When ordered GaP$_{0.8}$As$_{0.2}$ (space group #8) is calculated with DFT (PBE), the mean interatomic distance between phosphorus and its 4 nearest neighbouring atoms is 2.390 angstrom.
When BaN$_2$Si (space group #64) is calculated with MS2 (remark: doubtful: it includes the strain energy of another functional's geometry), the formation enthalpy is -1.2 eV atom⁻¹.
When the (001) surface plane of NaReO$_4$ (sodium perrhenate) (space group #88) (11.5-Å-thick slab) is calculated with r2SCAN+rVV10 (remark: doubtful: it includes the strain energy of another functional's geometry), the surface energy per unit area is 0.4 J/m2.
We ran HSE03 on Se$_2$Te (space group #1) and found that its calculated bandgap is 0.5 eV.
When Zn3Al2N4 (space group C2/c) is calculated with PBE+D3 (remark: doubtful: it includes the strain energy of another functional's geometry), the formation enthalpy is -0.5 eV atom⁻¹.
We ran DFT (PBEsol) on rock-salt CdTe (space group Fm-3m) and found that its electronic density of states near the Fermi level (within about 0.4 eV) is 0.364 states/eV per atom.
We ran HSE06 hybrid DFT on the (001) surface of HfTiO4 (space group P2/c) (5.1 Å film) and found that its ionization potential (IP) is 7.1 eV.
When V$_{Ge}^{0}$ (next to 1 Pb and 3 Si) in Ge$_2$PbSi (space group #156) (32-atom supercell, elemental reference states) is calculated with PET-OMat-S (machine-learned potential), the energy of formation is 0.6 eV.